First-principles data

MS-PBEl predicts that MoNbTaP₃ in Cm, No. 8 has a theoretical band gap of 0.00 eV.

GW (G0W0 from HSE06) gives Al₂CTe in I-42d, No. 122 a theoretical band gap of 1.54 eV.

hybrid DFT (HSE06) gives chalcopyrite GaCuTe₂ in I-42d, No. 122 (+1% uniaxial strain along [100]) a theoretical band gap of 1.30 eV. Experimentally, unstrained GaCuTe2 (chalcopyrite, I-42d) has a band gap of 1.18 eV.

SOGGA gives FePt2Hg in P4/mmm (on the lattice of FePt2Zn) a theoretical band gap of 0.00 eV.

hybrid DFT (HSE06) predicts that HgZn2S3 in Cm has a theoretical band gap of 1.75 eV.

CAM-B3LYP predicts that TaAu₃Te₄ in P-43m, No. 215 has a theoretical band gap of 4.16 eV.

DFT (LDA) predicts that ordered In₀.₅Al₂.₅P₂Bi in P3m1, No. 156 has a theoretical band gap of 0.00 eV.

r²SCAN+D3(BJ) predicts that In2BiSbS2 in Cm has a theoretical band gap of 1.08 eV.